Simulation summary

m-HfO₂, substitutional tin impurity at the hafnium site adjacent to a substitutional yttrium impurity at the hafnium site, charge +1, spin 1, about C1 symmetry, nucleus: O with 3 Hf at 2.15 to 2.20 Å and 1 O at 2.25 Å, 4.55 Å from the atom with the most spin; hybrid DFT (HSE06); p-orbital spin population in the atom's PAW sphere 0.514 electrons